DFT (PBEsol) gives Li2CdSrH6 [P4/mmm] a lowest zone-center optical phonon frequency (negative if imaginary) of -233.1 cm-1.
SevenNet-l3i5 (machine-learned potential) predicts that TlAlH4 [C2/c] has a lowest zone-center optical phonon frequency (negative if imaginary) of 21.84 cm-1.